1. CrB-type ZrAl, r2SCAN structure, axes a < c < b: HSE06 + Boltzmann transport with a constant mean free path (remark: the same calculation in r2SCAN missed its lab check; so anisotropic that a polycrystal's value can lie far from the mean) ordinary weak-field Hall coefficient at 295 K (negative if electron-like) (field along a) 12.5 ×10⁻¹⁰ m³/C, ordinary weak-field Hall coefficient at 295 K (negative if electron-like) (field along b) 1.12 ×10⁻¹⁰ m³/C, ordinary weak-field Hall coefficient at 295 K (negative if electron-like) (field along c) 1.26 ×10⁻¹⁰ m³/C, ordinary weak-field Hall coefficient at 295 K (negative if electron-like) (averaged over directions) 4.96 ×10⁻¹⁰ m³/C
2. tetragonal Hf2Zn in I4/mmm: r2SCAN + Boltzmann transport with electron-phonon scattering (remark: this method missed its lab check on Hall coefficients for a constant mean free path) ordinary weak-field Hall coefficient at 295 K (negative if electron-like) (field along a) -3.30 ×10⁻¹⁰ m³/C, ordinary weak-field Hall coefficient at 295 K (negative if electron-like) (field along c) -2.44 ×10⁻¹⁰ m³/C, ordinary weak-field Hall coefficient at 295 K (negative if electron-like) (averaged over directions) -3.01 ×10⁻¹⁰ m³/C, phonon-limited Hall mobility at 295 K (from the means over directions) 9.5 cm²/(V s)
3. orthorhombic ZrPt in Cmcm, r2SCAN structure, axes a < c < b: LAK + Boltzmann transport with a constant mean free path (remark: the same calculation in r2SCAN missed its lab check; the lattice has imaginary phonons at 295 K in one or more functionals) ordinary weak-field Hall coefficient at 295 K (negative if electron-like) (field along a) -3.32 ×10⁻¹⁰ m³/C, ordinary weak-field Hall coefficient at 295 K (negative if electron-like) (field along b) -3.80 ×10⁻¹⁰ m³/C, ordinary weak-field Hall coefficient at 295 K (negative if electron-like) (field along c) -1.37 ×10⁻¹⁰ m³/C, ordinary weak-field Hall coefficient at 295 K (negative if electron-like) (averaged over directions) -2.83 ×10⁻¹⁰ m³/C
4. hexagonal YZnGe in P63/mmc, r2SCAN structure: LAK + Boltzmann transport with a constant mean free path (remark: the same calculation in r2SCAN missed its lab check; the mean Hall coefficient's sign depends on the scattering that is assumed) ordinary weak-field Hall coefficient at 295 K (negative if electron-like) (field along a) -6.53 ×10⁻¹⁰ m³/C, ordinary weak-field Hall coefficient at 295 K (negative if electron-like) (field along c) -3.46 ×10⁻¹⁰ m³/C, ordinary weak-field Hall coefficient at 295 K (negative if electron-like) (averaged over directions) -5.51 ×10⁻¹⁰ m³/C